| crystal | case | theory | remark | infrared intensity (per cell, field normal to the surface) [km/mol] |
|---|---|---|---|---|
| α-cristobalite SiO2(101) with a single-silanol density of 4.9 nm⁻² | band of the Si-O stretch of O bonded to Hf and Si (mixed with the Hf-O stretch of O bonded to Hf and Si; one mode per cell) at the reacting site before the step O-HfCl3* + H2Se → O-HfCl2(SeH)* + HCl (earlier: HfCl4 binds at O-H and loses Cl as HCl), 1.6 nm² surface cell | r²SCAN+rVV10 | not checked against measurements | 340 |